In-Ga-O in the amorphous phase (In:Ga at. ratio 1:5), In atom (bonded to 5 O at 2.06 to 2.41 Å), defect-free, quenched sample 4 by LAK on r2SCAN geometries (remark: such values missed their lab check, which had only other elements; a learned potential made the glass) → ¹¹⁵In C_Q 136 MHz